r²SCAN+rVV10 gives YSbOSe2 (P4/nmm) a ΔEf of -1.85 eV/atom.
DFT-r2SCAN predicts that CrSc₃B₇ (#63) has a resistivity × MFP, worst axis of 119 ×10⁻¹⁶ Ω m².
r²SCAN+U predicts that quadruple perovskite Fe₄Cu₃CaO₁₂ (#204) has a solar absorptance at zero transmittance of 68 %, a visible light transmittance of a 10 nm film of 55 % and an average interband ε₂ between 800 and 2500 nm of 10.
DFT-r2SCAN gives Y2MgPd2 (Immm) an Im ε_inter at ħω = 3 eV of 6.0 and an Im ε_inter at ħω = 5 eV of 5.8.
DFT-r2SCAN gives CuYO₃ (#57) a bulk-to-shear modulus ratio of 2.14, a longitudinal elastic wave velocity (vl) of 6.54 km s⁻¹, a S-wave velocity VS of 3.51 km s⁻¹, an average elastic wave velocity vm of 3.92 km s⁻¹, a Debye characteristic temperature of 509 K and an amorphous limit of the lattice thermal conductivity of 1.4 W m-1 K-1.
DFT-r2SCAN predicts that Zn₅Cu₂Ir₂ (#2) has an electron occupation of the 5d subshell per iridium atom of 8.6, a barycentre of the filled part of the Ir 5d band referenced to the Fermi energy of -2.54 eV, an electron occupation of the 3d subshell per copper atom of 9.8, a barycentre of the filled part of the Cu 3d band referenced to the Fermi energy of -3.03 eV, an electron occupation of the 3d subshell per zinc atom of 10 and a barycentre of the filled part of the Zn 3d band referenced to the Fermi energy of -7.45 eV.
r²SCAN+rVV10 gives K₃RbTe₂ (#115) an electron effective mass m* of 0.32 m_0.
DFT-r2SCAN predicts that SnTaZr (#129) has a zirconium 4d density of states at the Fermi energy per eV per zirconium atom of 0.64, a tantalum 5d density of states at the Fermi energy per eV per tantalum atom of 0.60, a tin 5s density of states at the Fermi energy per eV per tin atom of 0.004 and a tin 5p density of states at the Fermi energy per eV per tin atom of 0.062.
DFT-r2SCAN predicts that CaFe2O4-type Gd₂BaO₄ has a bulk-to-shear modulus ratio of 2.03, a longitudinal elastic wave velocity (vl) of 5.05 km s⁻¹, a S-wave velocity VS of 2.75 km s⁻¹, an average elastic wave velocity vm of 3.07 km s⁻¹, a Debye characteristic temperature of 362 K and an amorphous limit of the lattice thermal conductivity of 0.92 W m-1 K-1.
DFT-r2SCAN gives Hf2CrRh (P4/mmm) a normalized volume derivative of the magnetic moment, (V/M)(dM/dV) of 2.27 and a modulus of hydrostatic compression of 160 GPa.
DFT-r2SCAN predicts that InNiEr (#189) has an electron occupation of the 5p subshell per indium atom of 2.4 and a barycentre of the filled part of the In 5p band referenced to the Fermi energy of -2.58 eV.
r²SCAN+U gives Ca₃Co₃As₄O₁₆ (#14) a shortest As–O distance of 1.65 angstrom, a shortest Co–O distance of 1.98 angstrom and a shortest Ca–O distance of 2.27 angstrom.